Computed values

crystal	space group	method	remark	result
orthorhombic HfZrO4	Pban	DFT (PBEsol)	-	lattice constant a 5.050 Å; lattice constant b 5.153 Å; lattice constant c 5.047 Å
triclinic Hf3ZrS8	P1	DFT (PBE)	doubtful: it includes the strain energy of another functional's geometry	energy of mixing from ZrS2 and HfS2 in the Pca21 structure 0.053 meV/atom